Calculated properties

Compound; System; Theory; Remark; Result
N at the Σ3 (111)[1-10] symmetric tilt grain boundary in bcc Mo; interstitial, 5.82 solute atoms per nm²; r2SCAN + Landauer transport; this method missed its lab check on pure metals' clean boundaries; "ΔγGB (specific resistance change from the clean GB) 0.343 fΩ m²; Sharvin-corrected specific resistance 1.13 fΩ m²; electron reflection coefficient R (mean) 57.7 %; Landauer conductance divided by cross-sectional area 0.5121 ×10¹⁵ S/m²"
Cl impurity in a Σ3 [1-10](112) symmetric tilt boundary of FCC Cu; substituted for Cu, areal solute concentration 3.19 atoms/nm²; r2SCAN + Landauer transport; "this method missed its lab check on pure metals' clean boundaries; may not be converged"; "ΔγGB (specific resistance change from the clean GB) 0.63 fΩ m²; Sharvin-corrected specific resistance 0.735 fΩ m²; electron reflection coefficient R (mean) 45.3 %; Landauer conductance divided by cross-sectional area 0.6167 ×10¹⁵ S/m²"
interstitial C at the asymmetric 22° grain boundary (10 -9 -1 7)/(5 -11 6 7) in hcp Ru; site ranked 2 of 101 from the most stable by a learned potential, 0.84 solute atoms per nm²; LAK + Landauer transport; "the same calculation in r2SCAN missed its lab check on pure metals' clean boundaries; the solute changed the boundary's structure; may not be converged"; "ΔγGB (specific resistance change from the clean GB) -0.021 fΩ m²; Sharvin-corrected specific resistance 0.643 fΩ m²; average electron reflection coefficient, incident from the (10 -9 -1 7) grain 50.0 %; average electron reflection coefficient, incident from the (5 -11 6 7) grain 51.2 %; Landauer conductance divided by cross-sectional area 0.7866 ×10¹⁵ S/m²"